Calculated properties

Formula	Symmetry	System	Theory	Remark	Result
Al1 As1 Ga2 P2 (010) surface	No. 44	7.8-Å-thick slab	PBE	-	electron affinity (EA) 4.25 eV
Co2 Ni1 Si6 (100) surface	No. 71	5.7-Å-thick slab	PBEsol	-	density of states within about 0.2 eV of the Fermi energy 0.472 states/eV per atom
As3 Cs4 Sb3	No. 8	-	PBE	-	effective mass of electrons 0.67 mₑ
Cd1 S1	-	(11-20)-cut slab, thickness of about 8 Å, with substitution of the outermost S by Te	LDA	-	electron affinity (EA) 4.08 eV
TaNbB2	Amm2	-	PBEsol	-	density of states within about 0.2 eV of the Fermi energy 0.221 states/eV per atom; ⟨v_F⟩ 6.093 10⁵ m/s; Voigt–Reuss–Hill shear modulus 222.2 GPa; Hill-averaged Young's modulus 531.5 GPa; Poisson's ratio (Hill) 0.196; isotropic aggregate V_P 7.307 km s⁻¹
YNbB4	Pmmm	neutral Nb vacancy, 24-atom cell	PBE	-	density of states within about 0.4 eV of the Fermi energy 0.225 states/eV per atom
GaSb	R3m	Hg substituting for Ga, under -1.5% of biaxial strain in the (111) plane, 1 in 16	PBE	-	computed E_LUMO − E_HOMO 0.000 eV
Ge3 Si4 Sn1	No. 221	-	GFN1-xTB (tight binding)	doubtful: the cell and its end members may not have kept one structure	E_mix (ref. SiSn and SiGe, both Fm-3m) -68.89 meV per atom